DFT results

We ran PBEsol on neutral niobium on the zirconium site (Nb_Zr) in a sheet of HfNbS₆Zr (36-site supercell, all Δμ = 0 relative to the elemental phases) and found that its formation energy is 1.4 eV.

When a neutral Sn vacancy (6-fold site) in SrSn2Te3 (space group Pmc21) (24-atom cell, from the pure elements) is calculated with SevenNet-0 (machine-learned potential), the formation energy is 0.4 eV.

When the neutral oxygen vacancy (V_O) in InOY₃ (space group P6₃/mmc, No. 194) (30-site supercell, all Δμ = 0 relative to the elemental phases) is calculated with r²SCAN+rVV10 (remark: doubtful: it includes the strain energy of another functional's geometry), the formation energy is 6.6 eV.

When the neutral molybdenum vacancy (V_Mo) in ordered TiW₀.₅Mo₀.₅Te₄ (space group P6̄m2, No. 187) (48-site supercell, all Δμ = 0 relative to the elemental phases) is calculated with PET-MAD-S 1.6 (machine-learned potential) (remark: doubtful: it includes the strain energy of another functional's geometry), the formation energy is 2.9 eV.

When a neutral Pd vacancy (site 3 of 5) in CrPd14Ga (space group P4/mmm) (32-atom cell, from the pure elements) is calculated with PET-OMat-S (machine-learned potential), the formation energy is 1.4 eV.

We ran PBEsol on a neutral hydrogen interstitial defect (Hᵢ) in AlIn₂Zr₃ (space group P4/mmm, No. 123) (24-site supercell, all Δμ = 0 relative to the elemental phases) and found that its formation energy is -0.2 eV.

We ran rMS-RPBEl on neutral gallium on the arsenic site (Ga_As) in chalcopyrite Ga₀.₅Al₀.₅As (40-site supercell, all Δμ = 0 relative to the elemental phases) (remark: doubtful: it includes the strain energy of another functional's geometry) and found that its formation energy is 2.9 eV.

When a neutral Pd vacancy (14-fold site) in Sc2Pd3Sn2 (space group R3m) (28-atom cell, from the pure elements) is calculated with HSE06 (remark: doubtful: it includes the strain energy of another functional's geometry), the formation energy is 1.3 eV.